Calculated properties

compound, space group, case, functional, remark, formation energy [eV per atom]
Cd3Zn3S2Se4, Pm, -, DFT (PBEsol), -, -0.62
Sc2Al3SiGe, P-1, P-1 order with 0% unlike pairs, DFT-LDA, doubtful: it includes the strain energy of another functional's geometry, -0.56
Ga₂AlIn₃P₃Sb₃, P31c, -, SCAN, doubtful: it includes the strain energy of another functional's geometry, -0.25
ε1-Cu3Ge, Pmmn, -, SCAN, doubtful: it includes the strain energy of another functional's geometry, -0.04
Sn₂GeSeTe₂, P3m1, -, DFT-LDA, doubtful: it includes the strain energy of another functional's geometry, -0.23
LiGaS2, I-42d, -, r2SCAN meta-GGA, -, -1.20
BiY₂S₂, I4/mmm, -, WC, doubtful: it includes the strain energy of another functional's geometry, -1.35
Zn₂Sn₅Se₃Te₄, Imm2, -, vdW-DF2, doubtful: it includes the strain energy of another functional's geometry, -0.18
AlSc₂BN₄, P6̄m2, -, vdW-DF3-opt1, doubtful: it includes the strain energy of another functional's geometry, -0.97
Ti₂WNbO₈, C222, -, DFT-LDA, doubtful: it includes the strain energy of another functional's geometry, -2.93
Sn3HgSTe3, R3m, -, r2SCAN meta-GGA, doubtful: it includes the strain energy of another functional's geometry, -0.21
ZnCuPt₂, Fm3̄m, -, DFT (PBEsol), -, -0.36